First-principles data

Compound  Symmetry  Case  Functional  Optical dielectric constant (AMSET input)
ordered SnTe0.5Se0.5  Pmc2_1, #26  temperature: 900, bands: hse06, carriers: electrons, doping: 19  perturbation theory (r2SCAN)  18.4
WAuCuTe4  Ama2, #40  -  perturbation theory (r2SCAN)  9.8
TeSe2  C2, #5  -  perturbation theory (r2SCAN)  15.9
ordered Au3Sn3.5Si1.5P6  R3, #146  temperature: 600, bands: hse06, carriers: holes, doping: 19  perturbation theory (r2SCAN)  25.3
ZnCuYAs2  P3m1, #156  temperature: 900, bands: hse06, carriers: electrons, doping: 19  perturbation theory (r2SCAN)  16.9
InNbCs4P4  P2_12_12, #18  temperature: 900, bands: hse06, carriers: holes, doping: 19  perturbation theory (r2SCAN)  5.6
ZnSb2  Pna2_1, #33  temperature: 600, bands: hse06, carriers: electrons, doping: 19  perturbation theory (r2SCAN)  12.8
Na2InAlSn4  P21  temperature: 900, bands: hse06, carriers: electrons, doping: 19  perturbation theory (r2SCAN)  19.1
ordered Cd0.5Zn0.5Sb  P2_1/c, #14  -  perturbation theory (r2SCAN)  21.7
CoPaGe  Pnma, #62  -  perturbation theory (r2SCAN)  39.1
Zn2CdO3  Cc, #9  -  perturbation theory (r2SCAN)  5.6
BiGeTe3  Cmc2_1, #36  temperature: 900, bands: hse06, carriers: holes, doping: 19  perturbation theory (r2SCAN)  13.7